{"compound": "LaY₃Ge₂I₄", "space_group": "Pm, No. 6", "method": "PBEsol0", "remark": "doubtful: it includes the strain energy of another functional's geometry", "energy of mixing ΔE_mix (reference states: La₂GeI₂ and Y₂GeI₂, both in space group R3̄m) [meV per atom]": 8.078}
{"compound": "La₃YGe₂I₄", "space_group": "Pm, No. 6", "method": "PBEsol0", "remark": "doubtful: it includes the strain energy of another functional's geometry", "energy of mixing ΔE_mix (reference states: La₂GeI₂ and Y₂GeI₂, both in space group R3̄m) [meV per atom]": 6.393}